First-principles data

Formula; Symmetry; Case; Theory; Remark; Result
gaseous Y(OH)(OiPr)2⁺; -; doublet, cation of: hydroxodiisopropoxoyttrium; ωB97X-D3(BJ); -; "Y partial atomic charge (Hirshfeld) 1.06 e; Hirshfeld charge of the hydroxo ligand -0.26 e; least positive Hirshfeld charge on one isopropoxo ligand -0.18 e; most positive Hirshfeld charge on one isopropoxo ligand 0.37 e; Hirshfeld spin population on the Y atom 0.01; Hirshfeld spin population of the OH ligand 0.01"
(2×1) Ge(100) with I on every dimer atom, one each; -; etch step (*Ge)2(*GeI)GeI + I(g) → (*Ge)2GeI2 + *GeI• (I• breaking the Ge-Ge dimer bond), 1.28 nm² slab cell; r2SCAN+rVV10; without the halogen atom's spin-orbit coupling; zero-point energy correction to the pre-reaction adsorption energy 0 eV
free-standing wurtzite (P6_3mc) AlN(0001) slab with 6 cation layers; -; 2×2 in-plane supercell, A = 33 Å², 1 NH2⁻ added to the positive termination and an equal number of H⁺ to the negative one; r2SCAN+rVV10; "not checked against measurements; without spin, though a triplet is lower in r2SCAN+rVV10; it may have no barrier to the lower form; only metastable"; "⟨dM–N⟩ for μ_4-N at the positive polar surface 1.90 Å; average Bader charge on N atoms bonded to 4 cations at the positively polarized surface -2.44 e; mean bond distance to the cations for 2-coordinate NH2 on the positively polarised face 2.04 Å; average QTAIM charge of NH2 with 2 cation neighbors at the surface with positive polarization charge -0.91 e"
amorphous Y2Si2O7 network; -; reaction Si-O + NH3 → Si-NH2 + H-O of one molecule with one Si-O bond, at one typical 1.67 Å bond of the attacked SiO4 unit, leaving O shared by 2 Si with a bond angle of 123°, transition-state values; r2SCAN+rVV10; "a learned potential made the glass; other bonds change too"; "Bader charge on the attacked Si atom 3.18 e; partial charge (Bader) on the leaving O -1.58 e; net atomic charge of the molecule's N from Bader analysis -1.52 e; q_Bader(transferred H) 0.47 e"
F-substituted anatase TiO2 (I41/amd) ([F] = 4.6×10²⁰ cm⁻³, 0.781% of O sites); -; neutral dopants arranged periodically, cell fixed to the undoped r2SCAN cell; DFT (r2SCAN); not checked against measurements; "average relative lattice constant change expected on relaxing the supercell 0.025 %; Δc/c upon cell relaxation -0.169 %; basal-plane strain upon cell relaxation 0.122 %; linear lattice strain per unit dopant concentration 0.54 Å³; calculated shift in band-gap energy when only the dopants' lattice strain is included -0.013 eV"
Ru(acac)2(CO)2 adsorbed on Ru(0001) precovered with 23.9 B per nm²; -; 1.59 nm² cell, acac: acetylacetonate; rev-vdW-DF2; "the surface itself rearranges; the search may have missed a lower arrangement of the layer"; "net Bader charge of the adsorbate -1.53 e; adsorbate-induced work function change -0.89 eV; highest adsorbate normal-mode frequency (harmonic approximation) 3104 cm⁻¹"
Ir_4 cluster on the clean m-ZrO2(-111) surface; -; unreacted with the surface; HSE06+D3(BJ)//r2SCAN+rVV10; the same calculation in r2SCAN+rVV10 missed its lab check; energy change on going from the flat-lying to the heaped or upright form -0.59 eV
bixbyite In2O3; -; O vacancy complexed with a N substitutional on O (VO–NO), spin state with total moment 0 μB for defect charge +3 and 1 μB for defect charge +2, metastable form of the defect at charge +2; DD-r2SCAN; "one charge is never the lowest (negative U); the pair isn't bound at some charges; from an extrapolated curve; such values missed their lab check"; "Franck–Condon shift dFC in charge state +2, from the geometry of charge state +3 0.57 eV; Huang–Rhys S of the final charge state +2 after a vertical transition at the geometry of charge state +3 22"
initially bare MgO(100), after replacing 11.4 O per nm² by S; -; 1.41 nm² cell; r2SCAN+rVV10; "a rebuilt layer, which a real surface needn't reach; the slab may be too thin"; "mean Bader charge before modification of surface Mg bonded to 1 S of the added atoms 1.74 e; post-modification mean Bader charge of surface Mg bound to 1 added S 1.74 e; mean d(Mg–O) of intact back bonds, pre-modification, surface Mg receiving 1 added S 2.102 Å; mean interatomic distance along intact Mg–O back bonds in the modified surface, for surface Mg binding 1 added S 2.108 Å"
Fe_4 cluster on TiN(111) with NH at 100% of the next-layer N sites; -; lowest in energy among the flat-lying isomers; r2SCAN+rVV10; an idealized termination; "closest Fe···Fe contact within the cluster 2.53 Å; d_min(N_surf) 1.86 Å; overall charge state of the cluster from Bader charge analysis 2.46 e; net spin magnetisation of the cluster by Hirshfeld partitioning 1.3 Bohr magnetons; cluster–substrate binding energy excluding the relaxation of the detached cluster (positive = bound) 7.00 eV"
3C-SiC; F-43m; Zn on Si's site, 3C polytype, charge +1, spin 3/2, about Td symmetry, nucleus: Si with 4 C at 1.88 to 1.89 Å, 3.59 Å from the atom with the most spin, mean of 6 alike; PBEsol on HSE06 geometries; the isotropic part lacks core polarization; "²⁹Si isotropic hyperfine coupling constant 0.58 MHz; ²⁹Si anisotropic hyperfine parameter b (with A∥ = a + 2b) -0.08 MHz"
otherwise H-covered Si(111); -; "band of the symmetric Si-Cl stretch of Cl bonded to Si (mixed with the Si-Si stretch of SiH bonded to two Cl and Si; one mode per cell) at the reacting site after the step SiHCl3(g) → SiHCl2* + Cl* (at two neighbouring top atoms (bare Si and bare Si)), 1.2 nm² cell"; rev-vdW-DF2; the product may have lower forms; average interatomic distance in the bonds that stretch 2.069 Å
gaseous LiCp; -; name: (cyclopentadienyl)lithium; binary-encounter-Bethe (BEB) theory on G0W0 levels//ωB97X-D3(BJ); not checked against measurements; "electron-impact TICS at 10 eV 0.928 Å²; electron-impact TICS at 12 eV 1.83 Å²; electron-impact TICS at 15 eV 3.76 Å²; electron-impact TICS at 20 eV 6.88 Å²; electron-impact TICS at 30 eV 11.2 Å²; electron-impact TICS at 50 eV 14.2 Å²"
(0001) face of beta-Si3N4 carrying 6.0 NH2 and 6.0 NH groups per square nanometer; -; etch step (*N)2(*NH)SiF + HF(g) + MeOH(g) → (*N)2SiF2···*NH2 + CH3OH(g) (HF adding across the Si-N back bond (to *NH), with MeOH as the proton's relay), A_cell = 1.50 nm²; r2SCAN+rVV10; -; "highest occupied orbital energy of the initial slab on the absolute vacuum scale -4.42 eV; vacuum-referenced lowest unoccupied eigenvalue of the slab prior to the step -0.56 eV; highest occupied energy level of the slab relative to vacuum after the reaction step and removal of any gaseous product -4.48 eV; vacuum-aligned lowest unoccupied level of the product slab, free of gaseous products -0.70 eV"
O vacancy with added NH near the interface of SiO2 on Si(001) (model 2); -; in the amorphous SiO2, 5.2 Å away from interface 1; hybrid DFT (HSE06); "one site in one model; not checked against measurements"; "reaction energy for passivation exchanging atoms with gas-phase N2 and H2, Fermi level at mid-gap of Si, exothermic negative -3.31 eV; reaction energy for defect + NH3 → passivated defect + H2 (negative if exothermic), Fermi level at midgap of Si -2.20 eV"
hydroxylated α-Al2O3(0001), with 15.3 bridging OH per nm²; -; band of the O-H stretch of hydrogen-bonded OH bonded to three Al (one mode per cell) at the reacting site after the step O-SiMe3* + Al2Me6 → O-Al2Me5* + SiMe4 (earlier: SiMe3(NMe2) binds at O-H and loses NMe2 as HNMe2), 1.4 nm² cell; r2SCAN+rVV10; the product may have lower forms; "average interatomic distance in the bonds that stretch 0.995 Å; bond-projected interatomic force constant in Cartesian coordinates 35.3 eV/Å²; hydrogen-bonded H···O separation 1.80 Å"
the reactant complex of the gas-phase ligand exchange YCl3 + SiH2I2 → YCl2I + SiH2ClI; -; singlet; PBE0-D3(BJ)//ωB97X-D3(BJ); not checked against measurements; ΔH(298 K) relative to separated reactants -68.1 kJ/mol
amorphous In-Ga-Zn-O (In:Ga:Zn = 5:1:6); -; "O atom (bonded to 2 In and 1 Zn; 3.39 Å from the defect) at interstitial H (charge -1; as a hydroxyl; nearest metals Zn at 2.3 Å, Zn at 2.6 Å, In at 2.7 Å, In at 2.9 Å and In at 2.9 Å)"; DFT (r2SCAN); "not checked against measurements; a learned potential made the glass; it may ionize in a larger cell; metals trap two of the electrons, and in HSE06 such forms are almost never as stable as charge +1; includes a lasting rearrangement of the glass; without the cell's charged background, about 0.2 eV higher per unit of positive charge; with the core hole its sign may differ"; "ΔEB(O 1s, initial state) with respect to the pristine-film O average -0.21 eV; initial-state contribution to the O 1s binding energy shift, referenced to the same atom with no defect present 0.20 eV"
β-Ga2O3(100) slab in vacuum (6 cation layers, bulk space group C2/m); -; planes indexed in a 12.2 × 3.0 × 5.8 Å lattice, (2×1) surface mesh, loading of 5 H2O/35 Å² on each face; r2SCAN+rVV10; "the same calculation in HSE06 missed its lab check; some molecules are loosely bound and turn easily; sensitive to the arrangement of H; the k-mesh can miss a band edge"; "ionisation energy I from bulk Ev at the face with higher E_vac 5.75 eV; ionisation energy from the bulk band edge (face with the lower vacuum level) 5.70 eV"
amorphous SiO2 with an amorphous HfO2 overlayer; -; "O atom (bonded to 1 Si at 1.61 Å and 1 Hf at 1.99 Å with an angle of 133°; 3.3 Å from the defect's centre; 0.7 Å into the amorphous SiO2 from the interface) at interstitial H (charge -1; 2.3 Å into the amorphous SiO2 from the interface) in a stack"; PBEsol ΔSCF on HSE06 geometries; "atoms' shifts narrowly missed their lab check; one small model of the interface"; "O 1s CLS vs. the same atom with the defect absent -0.45 eV; initial-state O 1s binding energy shift relative to the same atom in the defect-free structure -0.43 eV; screening part of the defect-induced O 1s core-level shift (same atom, with vs. without the defect) -0.02 eV"
SiO2/GaN system (polar GaN orientations); -; "Ga atom (bonded to 3 N at 1.91 to 1.93 Å and 1 Cl at 2.46 Å; bonded to the added Cl; 0.8 Å into the GaN from the interface at the Ga face (0001) of GaN) at a Ga dangling bond (backed by three N) with added Cl (charge 0; 0.1 Å into the amorphous SiO2 from the interface at the Ga face (0001) of GaN) in a stack"; PBEsol ΔSCF on HSE06 geometries; "atoms' shifts narrowly missed their lab check; one small model of the interface"; "Ga 2p CLS vs. the same atom with the defect absent 1.13 eV; initial-state Ga 2p binding energy shift relative to the same atom in the defect-free structure 1.06 eV; screening part of the defect-induced Ga 2p core-level shift (same atom, with vs. without the defect) 0.07 eV"
rhombohedral Bi2Te3; -; interstitial Ti atom (Ti_i); hybrid DFT (HSE06); "a lower state may be missing; spin-orbit coupling matters here, and is left out; less sure for a partly filled d or f shell; a charge may not be stable; this method missed its lab check"; "trap level Et − Ev (3+/2+) 0.30 eV; trap depth Ec − Et (3+/2+) 0.57 eV"
bare CoSi2(111), ending in a Si-Co-Si trilayer; -; ordered monolayer of the thiol C12H26S (R-SH → RS* + ½ H2, R = dodecyl), coverage 4.1 molecules nm⁻², 2 per surface cell; optB88-vdW on rev-vdW-DF2 geometries; not checked against measurements; average reaction energy per adsorbate (uncoated surface and gas as reference, negative = favourable) -2.58 eV
wurtzite GaN; P63mc; B on Ga's site next to B on Ga's site, charge +1, C1 symmetry, local vibrational mode: the 6th highest of 13 found about its light atoms; DFT (r2SCAN); "further local modes may be missing; may lie within the host's longitudinal optical band"; "wave number within the harmonic approximation 750 cm⁻¹; harmonic LVM frequency with the defect's B pair as ¹⁰B–¹⁰B instead of ¹¹B–¹¹B 770 cm⁻¹"
added carbon atom in amorphous Ru37Ta37N26; -; in one cell, at the highest saddle of the easiest endless path, with nearby atoms Ru 1.85, Ru 1.87, Ta 2.30, Ta 2.50, Ta 2.51 Å away; DFT (r2SCAN); a learned potential made the glass; "C Bader charge -1.05 e; approximate partial volume of C 8.0 Å³; max. host atom displacement (Ru moves most) 0.35 Å"
non-polar orthorhombic (Pbcn) HfO2 with Al on 6.25% of the cation sites and Ta on 6.25% of the cation sites; -; clamped to the polar phase's (001) plane at -2% biaxial strain, in its own lowest orientation, one quasi-random Hf28Al2Ta2O64 cell; DFT (PBEsol); not checked against measurements; calculated E_gap (counting any defect levels) 4.11 eV
the gas-phase dissociation Ru(CO)3(OH2) → Ru(CO)3 + H2O; -; -; CCSD(T)//ωB97X-D3(BJ); "not checked against measurements; some of this molecule's thresholds have a large triples correction"; bond dissociation energy (BDE) at 0 K 0.99 eV
a-In-Ga-O (cation ratio In:Ga = 1:2); -; O atom (bonded to 1 In and 2 Ga at 1.83 to 2.11 Å), defect-free quenched configuration #8; HSE06 on r2SCAN geometries; "such values missed their lab check; a learned potential made the glass"; ¹⁷O quadrupolar coupling constant C_Q 5.24 MHz
Zn interstitial at the a-SiO2/a-InGaZnO4 interface, structural model 2; -; depth of 0.7 Å in amorphous SiO2 from interface 1, 4 O neighbor(s) in charge state +2, 4 O neighbor(s) in charge state 0; hybrid DFT (HSE06); "one site in one model; a metastable level; includes a wider rearrangement of the stack; this method missed its lab check"; "(+1/0) charge transition level above the VBM of amorphous InGaZnO4 2.03 eV; Ec − E(+1/0), amorphous InGaZnO4 0.60 eV; (+1/0) charge transition level above the VBM of amorphous SiO2 3.46 eV; Ec − E(+1/0), amorphous SiO2 4.01 eV"
amorphous In-Ga-Zn oxide (In:Ga:Zn = 3:1:2); -; "13 O atoms (those within 4 Å of the defect) at an O vacancy holding one H (charge -1; as H on metal; the missing O was bonded to 1 In, 1 Ga and 2 Zn; nearest metals Ga at 2.0 Å, Zn at 2.1 Å, Zn at 2.1 Å, In at 2.5 Å and Ga at 3.3 Å)"; DFT (r2SCAN); "not checked against measurements; a learned potential made the glass; it may ionize in a larger cell; metals trap two of the electrons, and in HSE06 such forms are almost never as stable as charge +1; without the cell's charged background, about 0.2 eV higher per unit of positive charge"; mean O 1s ΔBE (initial state, same atoms, defective minus defect-free) -0.09 eV
adsorbed NiCl2 on NiAl(110) (mixed Al/Ni termination, H precoverage 12.8 nm⁻²); -; slab cell with a surface area of 0.94 nm²; optB88-vdW//rev-vdW-DF2; "the same calculation in rev-vdW-DF2 missed its lab check on clean surfaces; the layer rearranges into a higher form than its reference, and a lower one may exist"; "E_ads (negative if bound) -3.06 eV; weakening of adsorption relative to the clean surface (positive if weaker) 0.03 eV"
cubic CdTe; -; Ag substitutional on Cd (AgCd), charge -1, atom: Te with 1 Ag at 2.79 Å and 3 Cd at 2.80 Å, 2.8 Å from the defect; HSE06 ΔSCF on r2SCAN geometries; such values missed their lab check, which had only other elements; Te 3d XPS chemical shift relative to the defect-free host -0.51 eV